Calculated properties

CoNi2Cu (space group R3m), -2.4% uniaxial strain along [11-20] by EAM (force field) => volume 11.1 Å³ per atom
hexagonal Ge2Sb2Te5 (space group P-3m1), +1% uniaxial strain along [1-100] by rev-vdW-DF2 => mean transverse strain -0.296 %
O6SnSr2Ti (space group P4/mmm, #123) by GGA-PBE => calculated band gap 2.32 eV
Al2AsP (space group P3m1, #156), P3m1 order with 33% unlike pairs by DFT-LDA => density 3.118 g/cm³, mean distance to the nearest neighbour 2.383 Å, lattice constant a 3.920 Å, lattice constant c 19.20 Å
Mo2SSe3 (space group P-3m1), -0.75% biaxial strain in the (0001) plane by PBE+D3(BJ) => calculated smallest direct gap 1.522 eV
aluminum orthoarsenate (AlAsO4) (space group I-4, #82), -2% uniaxial strain along [001] by GW (G0W0@PBE) => calculated smallest direct gap 7.717 eV
tetragonal LaC2 (space group I4/mmm), -0.8% uniaxial strain along [001] by r²SCAN (remark: without LO-TO splitting) => highest zone-center phonon frequency 1698 cm⁻¹
Eu2PdIn8 (space group P4/mmm) by PBE+U => calculated gap between filled and empty bands at the mesh's k-points, which can be wider than the band gap (0 if under 0.1 eV) 0.00 eV
Mg10GeBi (space group C2), +0.8% biaxial strain in the (001) plane by r²SCAN => calculated band gap 0.00 eV
HfMo (space group Cmmm) by DFT-LDA => density of states within about 0.2 eV of the Fermi level 1.081 states/eV per atom, mean Fermi velocity 5.289 10⁵ m/s
AgIn4Ni6Pd (space group Pmm2, #25), +0.75% biaxial strain in the (001) plane by r²SCAN => density of states within about 0.4 eV of the Fermi level 0.702 states/eV per atom
TaVCN (space group P31m) by PET-OMAD-S (machine-learned potential) => volume 9.8 Å³ per atom